compound	symmetry	case	functional	remark	result
HNaSb<sub>2</sub>Sr<sub>3</sub>	Immm	(100) surface, d<sub>slab</sub> = 4.7 Å	r2SCAN	-	distance between the top and bottom atomic planes of the slab 6.879 Å; shortest interatomic contact 2.576 Å
Ag<sub>2</sub>CdS<sub>4</sub>Si	I-42m	-	PBEsol	-	θ<sub>D</sub> from the mean sound velocity 239.2 K
CuAl2-type AgIn<sub>2</sub>	-	-	r2SCAN+SOC	doubtful	density of states N(E) averaged over approximately E<sub>F</sub> ± 0.4 eV 0.344 states/eV per atom
Ca<sub>6</sub>NiSb<sub>2</sub>	P-62m	lead atom occupying an antimony lattice site, 1-in-12 replacement	r2SCAN+SOC	doubtful: it includes the strain energy of another functional's geometry	substitutional energy 1.26 eV
Cu<sub>2</sub>LaLuO<sub>2</sub>Se<sub>2</sub>	P4mm	neutral vacancy on the oxygen sublattice, 32-atom supercell, elemental reference states	SevenNet-0 (machine-learned potential)	-	defect formation enthalpy ΔH<sub>f</sub> 5.46 eV
Cu<sub>3</sub>Ti	P6<sub>3</sub>/mmc	lithium atom occupying a copper lattice site, 1-in-18 replacement	MACE-MPA-0 (machine-learned potential)	-	substitutional energy 0.34 eV
Al<sub>5</sub>CoNi<sub>2</sub>Ru<sub>2</sub>	P4/mmm	-	r2SCAN	-	length of lattice vector a 2.947 Å; cell parameter along the c axis 14.22 Å
BeCdSe<sub>2</sub>	Pmc2<sub>1</sub>	(010) surface, d<sub>slab</sub> = 13.9 Å	PBEsol+D3(BJ)	-	E<sub>vac</sub> − E<sub>CBM</sub> 3.76 eV
AgInMg<sub>2</sub>S<sub>4</sub>	Cm	(010) surface, d<sub>slab</sub> = 6.1 Å	PET-OMat-S (machine-learned potential)	-	surface formation energy 0.46 J m-2
V<sub>4</sub>WZr	F-43m	neutral vacancy on the tungsten sublattice, 24-atom supercell, elemental reference states	vdW-DF	doubtful: it includes the strain energy of another functional's geometry	defect formation enthalpy ΔH<sub>f</sub> 4.57 eV
BiKTe<sub>2</sub>	R-3m	(11-20) surface, d<sub>slab</sub> = 9.0 Å	MACE-MPA-0 (machine-learned potential)	-	surface formation energy 0.28 J m-2
As<sub>2</sub>CdCs<sub>2</sub>Sr	P-4m2	neutral argon in an interstitial position, 48-atom supercell, elemental reference states	PET-OMat-S (machine-learned potential)	-	defect formation enthalpy ΔH<sub>f</sub> 0.88 eV
AlCa<sub>4</sub>Zn	P4/mmm	(110) surface, d<sub>slab</sub> = 13.0 Å	LDA	doubtful	density of states N(E) averaged over approximately E<sub>F</sub> ± 0.2 eV 0.869 states/eV per atom
Cr<sub>6</sub>Ge<sub>5</sub>NbSn	P-6m2	-	r2SCAN	-	ΔE<sub>f</sub> 0.15 eV atom⁻¹
Hf<sub>9</sub>O<sub>3</sub>Re<sub>4</sub>	P6<sub>3</sub>/mmc	neutral nitrogen in an interstitial position, 32-atom supercell, elemental reference states	PBEsol	doubtful: a label or description may not fit the structure that was computed	defect formation enthalpy ΔH<sub>f</sub> -3.65 eV
Fe<sub>2</sub>IrPt<sub>3</sub>Rh<sub>3</sub>	Cm	-	r2SCAN	not the ground state; doubtful: it includes the strain energy of another functional's geometry	mixing energy relative to Fe<sub>2</sub>Ir<sub>4</sub>Pt<sub>3</sub> and Fe<sub>2</sub>Rh<sub>4</sub>Pt<sub>3</sub> in the C2/m structure -3.707 meV/atom
BaAsF	Cmcm	-	optPBE-vdW	doubtful	density of states N(E) averaged over approximately E<sub>F</sub> ± 0.2 eV 0.170 states/eV per atom
LaCo2As2	I4/mmm	(101) surface, 7.5 Å film	PBEsol	-	WF 4.34 eV
PtNi2	C2/m	(100) surface, 11.6 Å film	MEAM (force field)	-	surface formation energy 2.18 J m-2
La3ScO	R-3m	-	r2SCAN	-	density of states N(E) averaged over approximately E<sub>F</sub> ± 0.4 eV 0.946 states/eV per atom
MgS<sub>3</sub>Te<sub>2</sub>Zn<sub>4</sub>	Cm	neutral vacancy on the tellurium sublattice (next to 1 Mg and 3 Zn), 30-atom supercell, elemental reference states	r2SCAN+D3(BJ)-ATM	-	defect formation enthalpy ΔH<sub>f</sub> 2.86 eV
Bi<sub>2</sub>In<sub>3</sub>Sr<sub>2</sub>	C2/m	(100) surface, d<sub>slab</sub> = 5.6 Å	HSE06	doubtful	WF 3.35 eV
Ba<sub>3</sub>Pt<sub>4</sub>Sn<sub>4</sub>	I-43m	-	PET-OMAD-S (machine-learned potential)	-	bulk modulus B<sub>0</sub> 69 GPa
L12 Ni3Ge	Pm-3m	(311) surface, 5.3 Å film	WC	-	WF 4.37 eV
η-N<sub>2</sub>Ti<sub>3</sub>	-	(11-20) surface, d<sub>slab</sub> = 4.5 Å	LDA	doubtful: it includes the strain energy of another functional's geometry	surface formation energy 3.01 J m-2
SrPd12	Immm	neutral Pd vacancy (site 1 of 3), 26-atom cell	r2SCAN	-	density of states N(E) averaged over approximately E<sub>F</sub> ± 0.4 eV 1.351 states/eV per atom
O<sub>3</sub>Sn<sub>2</sub>Zn	Pmmn	-	r2SCAN+rVV10	-	computed largest gap near E<sub>F</sub> 1.026 eV; computed HOMO-LUMO energy gap ΔE<sub>HL</sub> 1.026 eV
Ba<sub>2</sub>Ga<sub>3</sub>Si	P-6m2	neutral barium self-interstitial, calculated in a cell of 24 atoms	HSE06	-	density of states N(E) averaged over approximately E<sub>F</sub> ± 0.4 eV 0.373 states/eV per atom
Ag<sub>5</sub>AuCuPd	Fmm2	-	EAM (force field)	-	volume per atom 16.1 A^3/atom
TiPt7	I4/mmm	(100) surface, 7.8 Å film	PBEsol	-	density of states N(E) averaged over approximately E<sub>F</sub> ± 0.2 eV 0.973 states/eV per atom
AuCu<sub>2</sub>Zn	I-4m2	(100) surface, d<sub>slab</sub> = 5.6 Å	optB88-vdW	-	WF 4.82 eV
F<sub>3</sub>FrK<sub>2</sub>	P-3m1	-	PBEsol	-	ε<sub>s</sub> 8.2